Computed values

DFT (PBEsol) gives trigonal Nb2Ir3Ru3 (P-3m1) a formation energy of -0.37 eV/atom.
DFT (r2SCAN) gives monoclinic Cr3Pd7 (C2/m) (FM ordering) a formation energy of -0.12 eV/atom.
PET-MAD-S 1.6+D3(BJ) (machine-learned potential) predicts that monoclinic C2H4Bi4 (Cc) has a formation energy of 0.30 eV/atom.
DFT (r2SCAN) gives monoclinic CaMg5ZnCu (C2/c) a formation energy of -0.07 eV/atom.
DFT (LDA) gives rhombohedral Ag2ZrWO6 (R3) (remark: doubtful: it includes the strain energy of another functional's geometry) a formation energy of -2.10 eV/atom.
DFT (r2SCAN) gives monoclinic FePt2Ni (P2/m) (remark: doubtful: it includes the strain energy of another functional's geometry) a formation energy of -0.18 eV/atom.
DFT (r2SCAN) gives monoclinic Au2Cr2O7 (C2/m) a formation energy of -1.08 eV/atom.
DFT (r2SCAN) predicts that rhombohedral CeGaO3 (R-3c) has a formation energy of -2.95 eV/atom.
DFT (r2SCAN) predicts that LuWF6 (Fm-3m) has a formation energy of -2.99 eV/atom.
DFT (PBEsol) gives orthorhombic Hf3Pt5 (Pbam) a formation energy of -1.03 eV/atom.
DFT (LDA) predicts that monoclinic Mg4CdHgSn2Se8 (Pm) (remark: doubtful: it includes the strain energy of another functional's geometry) has a formation energy of -0.76 eV/atom.
DFT (PBEsol) predicts that tetragonal Ti3PtAu2 (P4/mmm) has a formation energy of -0.50 eV/atom.
DFT (PBEsol) predicts that hexagonal KS (P63/mmc) (atoms initially in the NiAs-type arrangement) has a formation energy of -0.36 eV/atom. Experimentally, K2S2 (P-62m) has a formation enthalpy of -432.2 kJ/mol (298 K).
DFT (r2SCAN) gives Nb3Hf2Ta3C8 (P2/m) a formation energy of -0.84 eV/atom.
WC gives orthorhombic Sn2Pb3Si3 (Amm2) (remark: doubtful: it includes the strain energy of another functional's geometry) a formation energy of 0.32 eV/atom.
PET-MAD-S 1.6 (machine-learned potential) predicts that trigonal Hf4PtSe5Te5 (P3m1) (remark: doubtful: it includes the strain energy of another functional's geometry) has a formation energy of -1.10 eV/atom.
hybrid DFT (HSE06) predicts that orthorhombic Ru8GaGe2 (Immm) has a formation energy of 0.04 eV/atom.
BEEF-vdW predicts that hexagonal SrNiPdSi (P-6m2) (remark: doubtful: it includes the strain energy of another functional's geometry) has a formation energy of -0.54 eV/atom.
PET-OMAD-S (machine-learned potential) gives orthorhombic Sn2Cd2SeTe3 (Cmmm) a formation energy of -0.32 eV/atom.
RPA@r²SCAN predicts that hexagonal GaB3N2As2 (P-6m2) (remark: doubtful: it includes the strain energy of another functional's geometry) has a formation energy of 1.64 eV/atom.
DFT (r2SCAN) predicts that LaIrAl6 (P4/mmm) has a formation energy of -0.62 eV/atom.
hybrid DFT (HSE06) predicts that rhombohedral Zr2V3Cr (R-3m) (remark: doubtful: it includes the strain energy of another functional's geometry) has a formation energy of 0.19 eV/atom.
MACE-MPA-0 (machine-learned potential) predicts that tetragonal LiAgAl2Se4 (I-4) has a formation energy of -0.86 eV/atom.
SCAN+rVV10 predicts that tetragonal CaTiIrAl (P4/nmm) has a formation energy of -0.43 eV/atom.
DFT (PBEsol) gives orthorhombic Fe5Mn6Ge (Immm) (remark: doubtful) a formation energy of -0.06 eV/atom.
PET-OMAD-S (machine-learned potential) gives cubic Cs2LiLuI6 (Fm-3m) a formation energy of -1.49 eV/atom.
DFT (LDA) gives orthorhombic BiMoN3 (Ama2) a formation energy of -0.13 eV/atom.
DFT (PBEsol) predicts that rhombohedral Co3AuSn6 (R-3m) has a formation energy of -0.14 eV/atom.
r²SCAN+rVV10 gives tetragonal Cu6SnGe (P4/mmm) a formation energy of 0.04 eV/atom.
SCAN gives Cd2SnPbAs2Sb2 (P1) (remark: doubtful: it includes the strain energy of another functional's geometry) a formation energy of -0.03 eV/atom.
DFT (LDA) gives monoclinic Zn2Hf2GeO8 (C2/m) a formation energy of -2.70 eV/atom.
MACE-MPA-0 (machine-learned potential) gives MoRuCu (I4mm) a formation energy of 0.14 eV/atom.